Calculated properties

HSE06 hybrid DFT gives interstitial silicon (Si_i) in β-Si3N4 (in its lowest form at each charge) (remark: not checked against measurements) a lowest eigenvalue of the elastic dipole tensor in charge state +2, with the Fermi level at the VBM (positive for lattice expansion) of -0.8 eV, an intermediate principal value of the force dipole tensor (elastic dipole, positive for dilation of the crystal) in the +2 charge state, E_F at the valence band top of 9.1 eV and a largest principal value of the elastic dipole tensor in charge state +2 with the Fermi level at the VBM (positive for lattice expansion) of 11.1 eV. HSE06 hybrid DFT predicts that fluorine replacing oxygen (F_O) in ferroelectric LiTaO3 (remark: the host's gap is unsure; this method missed its lab check) has an ε(+1/0) − E_v of 5.20 eV and an E_c − ε(+1/0) of 0.29 eV.